DFT results

hydroxylated monoclinic HfO2(-111) with terminal and bridging OH densities of 2.3 and 2.3 nm⁻² respectively, band of the bend of OH bonded to two Hf (the 3rd highest in wavenumber of 5 such; one mode per cell) at the reacting site after the step O-H* + HfCl4 → O-HfCl3* + HCl, 1.3 nm² cell
functional: PBEsol
remark: not checked against measurements; the product may have lower forms; rough, from few k-points
IR intensity per cell summed over both in-plane directions: 230 km/mol

β-Si3N4(0001) with NH2 and NH coverages of 6.0 and 6.0 nm⁻², band of the rock of CH3 bonded to N (mixed with the antisymmetric deformation of CH3 bonded to N; the highest in wavenumber of 3 such; 2 modes per cell) at the reacting site after the step N-H* + SiMe2(NMe2)2 → N-SiMe(NMe2)2* + CH4, 1.5 nm² cell
functional: rev-vdW-DF2
remark: not checked against measurements; the product may have lower forms
out-of-plane IR intensity per cell: 19 km/mol

α-cristobalite SiO2(101) surface with 4.9 single silanol groups per nm², band of the bend of OH bonded to Si (mixed with the Si-O stretch of OH bonded to Si; one mode per cell) at the reacting site before the step O-SiH3* + H2O → O-SiH2(OH)* + H2 (earlier: SiH3(NiPr2) binds at O-H and loses NiPr2 as HNiPr2), 1.6 nm² cell
functional: PBEsol
remark: not checked against measurements
out-of-plane IR intensity per cell: 37 km/mol

silicon (001) (clean, 2x1 reconstruction), band of the antisymmetric Si-Cl stretch of Cl bonded to Si (one mode per cell) at the reacting site after the step SiH2Cl2(g) → SiHCl2* + H* (at the two atoms of one dimer (bare Ge and bare Ge)), 2.4 nm² cell
functional: r2SCAN+rVV10
remark: not checked against measurements; this method's intensities are noisy on Si and Ge, and weak ones by twofold or more; the product may have lower forms
out-of-plane IR intensity per cell: 0.4 km/mol

hydroxylated α-Al2O3(0001) (15.3 bridging OH/nm²), band of the O-H stretch of OH bonded to two Al (the higher in wavenumber of 2 such; 3 modes per cell) at the reacting site before the step O-H* + SiMe3Cl → O-SiMe3* + HCl, 1.4 nm² cell
functional: PBEsol
remark: not checked against measurements
out-of-plane IR intensity per cell: 35 km/mol

AlN(10-10) slab with a single H adsorbed on every top-layer N and a single NH2 on every top-layer Al, band of the symmetric N-H stretch of weakly hydrogen-bonded NH2 bonded to Al (3 modes per cell) at the reacting site after the step N-H* + HfCl4 → N-HfCl3* + HCl, 0.9 nm² cell
functional: HSE06-D3(BJ)
remark: not checked against measurements; the product may have lower forms
out-of-plane IR intensity per cell: 17 km/mol

(111)-oriented bixbyite In2O3 with a hydroxylated surface (bridging OH: 3.4 nm⁻²), band of the symmetric Mo-O stretch of O bonded to In and Mo (mixed with the skeletal bend at In bonded to six O; one mode per cell) at the reacting site after the step O-H* + MoO2Cl2 → O-MoO2Cl* + HCl, 1.8 nm² cell
functional: PBEsol
remark: not checked against measurements; noisy force constants; the product may have lower forms
out-of-plane IR intensity per cell: 82 km/mol

amorphous InGaZnO4 with 6.9 OH per nm², band of the Ga-O stretch of OH bonded to Ga (the higher in wavenumber of 2 such; one mode per cell), 1.2 nm² cell
functional: r2SCAN+rVV10
remark: not checked against measurements; one small patch, and a learned potential made the glass
out-of-plane IR intensity per cell: 23 km/mol

Ge(100)-(2×1):H,OH (one of each per dimer, OH at the same end of every dimer in a row), band of the N-C stretch of CH3 bonded to N (mixed with the C-C stretch of CH3 bonded to C; skeletal bend at Hf bonded to three N and O; the lower in wavenumber of 2 such; one mode per cell) at the reacting site after the step O-H* + Hf(NEtMe)4 → O-Hf(NEtMe)3* + HNEtMe, 1.3 nm² cell
functional: r2SCAN+rVV10
remark: not checked against measurements; this method's intensities are noisy on Si and Ge, and weak ones by twofold or more; the product may have lower forms
out-of-plane IR intensity per cell: 3.3 km/mol